B3LYP gives In3Ga3P2As4 in Pm (remark: doubtful: it includes the strain energy of another functional's geometry) an energy of mixing from In3PAs2 and Ga3PAs2 in the Pm structure of 23.77 meV/atom.